[r2SCAN] sodium aurate (space group Cmcm, No. 63), (110) slab, top layer Na, then 2 O: shift of the outer Na atoms toward the vacuum, relative to the slab midplane = -0.24 Å